Calculated properties

Ag2GeHgS4 (space group Pc, No. 7) was studied in r2SCAN meta-GGA, where its zz component of the Hg electric-field-gradient tensor in its principal axis system equals 9.43 ×10²¹ V/m², its quadrupole asymmetry parameter for mercury equals 0.98, its Hg quadrupolar coupling constant C_Q (absolute value) equals 88.3 MHz and its highest ν_NQR(Hg) equals 50.7 MHz. Ir2SrTiZr (space group I-4m2, No. 119) was studied in r2SCAN meta-GGA, where its zz component of the Ir electric-field-gradient tensor in its principal axis system equals -30.9 ×10²¹ V/m², its quadrupole asymmetry parameter for iridium equals 0.18, its Ir quadrupolar coupling constant C_Q (absolute value) equals 611 MHz and its highest ν_NQR(Ir) equals 307 MHz. Within r2SCAN meta-GGA, Mg3PtSn (space group C2/m) is found to have a zz component of the Pt electric-field-gradient tensor in its principal axis system of 9.62 ×10²¹ V/m² and a quadrupole asymmetry parameter for platinum of 0.29. F6HgKSc (space group P-31c, No. 163) was studied in r2SCAN meta-GGA, where its zz component of the Hg electric-field-gradient tensor in its principal axis system equals 12.7 ×10²¹ V/m² and its quadrupole asymmetry parameter for mercury equals 0.00. Within r2SCAN meta-GGA, RhIrPt (space group P3m1) is found to have a zz component of the Pt electric-field-gradient tensor in its principal axis system of 2.69 ×10²¹ V/m² and a quadrupole asymmetry parameter for platinum of 0.00. As4AuCu3La2 (space group P-4m2, No. 115) was studied in r2SCAN meta-GGA, where its zz component of the Au electric-field-gradient tensor in its principal axis system equals -2.92 ×10²¹ V/m² and its quadrupole asymmetry parameter for gold equals 0.00. Cs2F4O2Os (space group I4/mmm, No. 139) was studied in r2SCAN meta-GGA, where its zz component of the Cs electric-field-gradient tensor in its principal axis system equals -0.21 ×10²¹ V/m², its Cs quadrupolar coupling constant C_Q (absolute value) equals 0.017 MHz, its zz component of the Os electric-field-gradient tensor in its principal axis system equals -47.0 ×10²¹ V/m² and its quadrupole asymmetry parameter for osmium equals 0.00. Within r2SCAN meta-GGA, Ag2AuS6V3 (space group P-62m, No. 189) is found to have a zz component of the Au electric-field-gradient tensor in its principal axis system of -40.7 ×10²¹ V/m², a quadrupole asymmetry parameter for gold of 0.02, an Au quadrupolar coupling constant C_Q (absolute value) of 538 MHz and a highest ν_NQR(Au) of 269 MHz. Within r2SCAN meta-GGA, Sr3CdIrO6 (space group R-3c) is found to have a zz component of the Ir electric-field-gradient tensor in its principal axis system of -27.3 ×10²¹ V/m², a quadrupole asymmetry parameter for iridium of 0.16, an Ir quadrupolar coupling constant C_Q (absolute value) of 539 MHz and a highest ν_NQR(Ir) of 271 MHz. Within r2SCAN meta-GGA, ScIrSi2 (space group Pnma) is found to have a zz component of the Ir electric-field-gradient tensor in its principal axis system of -13.5 ×10²¹ V/m² and a quadrupole asymmetry parameter for iridium of 0.43. Al2AuPtSr (space group P4/nmm, No. 129) was studied in r2SCAN meta-GGA, where its zz component of the Pt electric-field-gradient tensor in its principal axis system equals -2.21 ×10²¹ V/m² and its quadrupole asymmetry parameter for platinum equals 0.00. AuLa6Sn2 (space group P-62m, No. 189) was studied in r2SCAN meta-GGA, where its zz component of the Au electric-field-gradient tensor in its principal axis system equals 5.71 ×10²¹ V/m², its quadrupole asymmetry parameter for gold equals 0.00, its Au quadrupolar coupling constant C_Q (absolute value) equals 75.5 MHz and its highest ν_NQR(Au) equals 37.8 MHz. Within r2SCAN+rVV10, Ag2AuBiCl6 (space group P1, No. 1) is found to have a zz component of the Au electric-field-gradient tensor in its principal axis system of -33.0 ×10²¹ V/m² and a quadrupole asymmetry parameter for gold of 0.36. Within r2SCAN meta-GGA, AlHgIO6 (space group P-31c, No. 163) is found to have a zz component of the Hg electric-field-gradient tensor in its principal axis system of -6.79 ×10²¹ V/m², a quadrupole asymmetry parameter for mercury of 0.00, a Hg quadrupolar coupling constant C_Q (absolute value) of 63.6 MHz and a highest ν_NQR(Hg) of 31.8 MHz. Within r2SCAN meta-GGA, Cs3Ir2H9 (space group P63/mmc) is found to have a zz component of the Ir electric-field-gradient tensor in its principal axis system of -20.9 ×10²¹ V/m², a quadrupole asymmetry parameter for iridium of 0.00, an Ir quadrupolar coupling constant C_Q (absolute value) of 412 MHz and a highest ν_NQR(Ir) of 206 MHz. Within r2SCAN meta-GGA, Au2Ti4Zn5 (space group P2/m, No. 10) is found to have a zz component of the Au electric-field-gradient tensor in its principal axis system of 17.1 ×10²¹ V/m², a quadrupole asymmetry parameter for gold of 0.67, an Au quadrupolar coupling constant C_Q (absolute value) of 226 MHz and a highest ν_NQR(Au) of 121 MHz.